| Compound | Symmetry | System | Functional | Energy relative to the R32 ordering with 75% unlike pairs [meV per atom] |
|---|---|---|---|---|
| GaAlO3 | R-3 | R-3 order with 62% unlike pairs | GGA-PBEsol | 5.194 |